Computed values

## [PtCl4]²⁻ dianion in the aqueous phase, square planar, spin multiplicity 1
B3LYP-D4/C-PCM with 12 explicit outer waters results
d_avg(Pt–Cl): 2.356 Å
number of hydrogen bonds donated to outer-sphere water molecules: 0.00
no. of H-bonds accepted from outer H₂O: 9

## PtCl(OH)4(H2O)⁻ (aq), octahedral, spin multiplicity 1
B3LYP-D4/C-PCM with 12 explicit outer waters results
d_avg(Pt–Cl): 2.353 Å
mean Pt–O(hydroxo) distance: 2.016 Å
average Pt–O distance to the coordinated water molecules: 2.088 Å
number of hydrogen bonds donated to outer-sphere water molecules: 4
no. of H-bonds accepted from outer H₂O: 9